{"formula": "LiFeF₄", "sg": "#65", "case": "+1.6% uniaxial strain parallel to [100]", "xc": "HSE06", "max. Γ phonon freq. (computed cell) [cm⁻¹]": 538.4, "largest single-site spin moment (m_max) [Bohr magnetons]": 4.231, "strain energy [meV atom⁻¹]": 1.389, "axial stress under uniaxial loading (tensile positive) [GPa]": 2.459}